Formula; System; Functional; Remark; Binding energy of the Ru 3d5/2 photoemission line (zero at the Fermi level, calibrated using one measured line) [eV]; ΔE_B(Ru 3d5/2) relative to the substrate line [eV]
Ru(0001)-(2×2) with 0.25 ML of O in hcp sites; "surface Ru atom (bonded to O and 9 Ru, and to F of the adsorbate; 1.2 Å below the adsorbate-free surface's top heavy atom; one of 3 alike) beside reacted SF4 (split into F3S (on Ru) and F (on Ru)), coverage 0.99 per nm²"; RPBE ΔSCF on r2SCAN+rVV10 geometries; "its lab check passed, but had no case like this; other products may be lower"; 280.20; 0.20